Simulation summary

[HISS] interstitial O atom close to the interface of amorphous HfO2 with single-layer MoS2, at a depth of 3.7 Å in amorphous HfO2 from interface 2, bonded to 1 Hf + 1 O for q = +1 and to 3 Hf for q = -2 (remark: one site in one model; shallow levels aren't counted; the defect moves or rebonds away from this site; its depth differs with its charge): stable charge with the Fermi level at the VBM of monolayer MoS2 = 0.00 e, stable charge with the Fermi level at the CBM of monolayer MoS2 = -2 e